{"formula": "amorphous SiO₂ surface with an OH density of 4.1 nm⁻²", "case": "reaction OH* + FC6H4NH2 → C6H5FN* + H2O, 1.45 nm² cell, gas at 10 Pa", "xc": "transition-state theory on ωB97M-V//r²SCAN+rVV10", "remark": "not checked against measurements; one patch of a glass that a learned potential made; the slab has a lower form", "Ea,des of the gaseous product at 250 °C (Arrhenius) [eV]": 0.39, "log10 k_des (k_des in s⁻¹) for the gaseous product at 250 °C": 12.2}
{"formula": "a-Si₃N₄ with 4.3 NH₂/nm² and 4.3 NH/nm²", "case": "reaction N-H* + Ru(EtCp)2 → N-Ru(EtCp)* + EtCpH (Ru(EtCp)2 = bis(ethylcyclopentadienyl)ruthenium) at a full inhibitor layer of acetic acid (bound by AcOH + NH2* → C2H3O2* + NH3; 4.3 per nm²), less one molecule per cell,, 1.16 nm² cell, gas at 10 Pa", "xc": "transition-state theory on ωB97M-V//r²SCAN+rVV10", "remark": "not checked against measurements; its edge-sharing tetrahedra may be unusually reactive; one patch of a glass that a learned potential made; the separated products may be too high; the slab has a lower form; with estimated vibrations", "Ea,des of the gaseous product at 250 °C (Arrhenius) [eV]": 1.30, "log10 k_des (k_des in s⁻¹) for the gaseous product at 250 °C": 5.8}
{"formula": "amorphous HfO₂ surface with an OH density of 6.7 nm⁻²", "case": "reaction O-H* + RuCp2 → O-Ru(C5H5)* + CpH (RuCp2 = bis(cyclopentadienyl)ruthenium), 1.19 nm² cell, gas at 10 Pa", "xc": "transition-state theory on rev-vdW-DF2//r²SCAN+rVV10", "remark": "not checked against measurements; one patch of a glass that a learned potential made", "Ea,des of the gaseous product at 250 °C (Arrhenius) [eV]": 1.07, "log10 k_des (k_des in s⁻¹) for the gaseous product at 250 °C": 7.7}
{"formula": "amorphous Al₂O₃ surface with an OH density of 7.2 nm⁻²", "case": "reaction O-H* + Ru(EtCp)2 → O-Ru(EtCp)* + EtCpH (Ru(EtCp)2 = bis(ethylcyclopentadienyl)ruthenium), 1.11 nm² cell, gas at 10 Pa", "xc": "transition-state theory on rev-vdW-DF2//r²SCAN+rVV10", "remark": "not checked against measurements; one patch of a glass that a learned potential made; the slab has a lower form", "Ea,des of the gaseous product at 250 °C (Arrhenius) [eV]": 1.01, "log10 k_des (k_des in s⁻¹) for the gaseous product at 250 °C": 10.5}
{"formula": "amorphous Ta₂O₅ surface with an OH density of 4.7 nm⁻²", "case": "reaction O-H* + Ru(EtCp)2 → O-Ru(EtCp)* + EtCpH (Ru(EtCp)2 = bis(ethylcyclopentadienyl)ruthenium), 1.27 nm² cell, gas at 10 Pa", "xc": "transition-state theory on optB88-vdW//r²SCAN+rVV10", "remark": "not checked against measurements; one patch of a glass that a learned potential made; the slab has a lower form", "Ea,des of the gaseous product at 250 °C (Arrhenius) [eV]": 0.89, "log10 k_des (k_des in s⁻¹) for the gaseous product at 250 °C": 11.1}